Computed values

crystal & symmetry & functional & formation energy [eV per atom] \\
\hline
rhombohedral WSi2As4 & R3m & r2SCAN & -0.1 \\